Simulation summary

According to PBEsol+DMFT, a Mg atom occupying a Nb lattice site (Mg_Nb) in AlB2-type NbB2 (on 1 of 8 sublattice sites) has a largest lasting moment of a d shell in the paramagnet of 0.089 μB and a largest instantaneous moment of a d shell of 1.679 μB.

At the PBEsol+DMFT level, CaLaCo4As4 (No. 123) shows a largest lasting moment of a d shell in the paramagnet of 0.433 μB, a largest instantaneous moment of a d shell of 1.422 μB and a mass enhancement of the quasiparticles of 1.749.

At the PBEsol+DMFT level, a Cu atom occupying an As lattice site (Cu_As) in Ag3AsO4 (No. 218) (on 1 of 4 sublattice sites) shows a largest lasting moment of a d shell in the paramagnet of 0.554 μB and a largest instantaneous moment of a d shell of 0.930 μB.

According to PBEsol+DMFT, Nb substituting for Si in α-cristobalite SiO2 (P41212) (25% Nb) has a largest lasting moment of a d shell in the paramagnet of 0.862 μB and a largest instantaneous moment of a d shell of 1.489 μB.

According to PBEsol+DMFT, Ru5Co3Ge2Si6 (No. 99) has a largest lasting moment of a d shell in the paramagnet of 0.306 μB and a largest instantaneous moment of a d shell of 1.414 μB.

At the PBEsol+DMFT level, neutral antisite Pd on the Mn sublattice (Pd_Mn) in MnPd2Ga (No. 139) (32-site supercell) shows a largest lasting moment of a d shell in the paramagnet of 3.934 μB and a largest instantaneous moment of a d shell of 4.026 μB.

According to PBEsol+DMFT, Rh3Co4(11-20) surface (No. 166) (3.9-Å-thick slab) has a largest lasting moment of a d shell in the paramagnet of 1.462 μB, a largest instantaneous moment of a d shell of 1.869 μB and a mass enhancement of the quasiparticles of 3.174.

At the PBEsol+DMFT level, a P atom occupying a Sb lattice site (P_Sb) in Ni9Zn2Sb (No. 123) (on 1 of 4 sublattice sites) shows a largest lasting moment of a d shell in the paramagnet of 0.264 μB and a largest instantaneous moment of a d shell of 1.004 μB.

At the PBEsol+DMFT level, BaNi2Sn2O7 (No. 139) (remark: not the ground state) shows a largest lasting moment of a d shell in the paramagnet of 1.889 μB and a largest instantaneous moment of a d shell of 1.918 μB.

According to PBEsol+DMFT, Co substituting for Rh (site 2 of 2) in Ru3Rh (P-6m2) (16.7% Co) has a largest lasting moment of a d shell in the paramagnet of 0.596 μB and a largest instantaneous moment of a d shell of 1.665 μB.

At the PBEsol+DMFT level, SrLaCo(100) surface (No. 63) (3.9-Å-thick slab) shows a largest lasting moment of a d shell in the paramagnet of 0.210 μB and a largest instantaneous moment of a d shell of 1.393 μB.

At the PBEsol+DMFT level, NiAgCu2(100) surface (No. 139) (5.6-Å-thick slab) shows a largest lasting moment of a d shell in the paramagnet of 0.663 μB, a largest instantaneous moment of a d shell of 1.004 μB and a mass enhancement of the quasiparticles of 3.140.

At the PBEsol+DMFT level, orthorhombic Fe3B shows a largest lasting moment of a d shell in the paramagnet of 1.606 μB, a largest instantaneous moment of a d shell of 2.271 μB and a mass enhancement of the quasiparticles of 2.927.

At the PBEsol+DMFT level, a Ru atom occupying an Ir lattice site (Ru_Ir) in Ti2IrAl3 (No. 194) (on 1 of 6 sublattice sites) shows a largest lasting moment of a d shell in the paramagnet of 0.427 μB and a largest instantaneous moment of a d shell of 1.666 μB.

At the PBEsol+DMFT level, the (11-20) surface of CoCu2Al4 (R-3m) (4.1 Å film) shows a largest lasting moment of a d shell in the paramagnet of 1.103 μB, a largest instantaneous moment of a d shell of 1.652 μB and a mass enhancement of the quasiparticles of 2.192.

At the PBEsol+DMFT level, a (100) surface slab of MoFePtNi (approximately 7 Å thick, with Cr on the outermost Fe sites) shows a largest lasting moment of a d shell in the paramagnet of 4.165 μB and a largest instantaneous moment of a d shell of 4.287 μB.